| crystal | symmetry | case | functional | remark | surface energy [J/m2] |
|---|---|---|---|---|---|
| h-TiAl2 | - | (010) surface, slab thickness = 6.1 Å | PBE | - | 1.57 |
| MgScPtSi | P63mc | (10-10) surface, 11.2 Å film | PBEsol | - | 1.50 |
| Ni3Ga4 | C2/m | (001) surface, slab thickness = 13.7 Å | PBE | doubtful: it includes the strain energy of another functional's geometry | 1.08 |
| Ca2SnO4 | Pbam | (010) surface, slab thickness = 14.5 Å | PW91 | doubtful: it includes the strain energy of another functional's geometry | 1.22 |